{"compound": "c-indium oxide", "system": "nearest-neighbor F_O–Fᵢ pair, charge +1, spin 1/2, about C1 symmetry, nucleus: In with 6 O at 2.08 to 2.26 Å, 2.16 Å from the atom with the most spin", "method": "PBEsol on HSE06 geometries", "remark": "the isotropic part lacks core polarization", "indium-115 isotropic HFC constant [MHz]": -98.1, "axial component of the ¹¹⁵In hyperfine tensor, (A∥ − a_iso)/2 [MHz]": -1.64}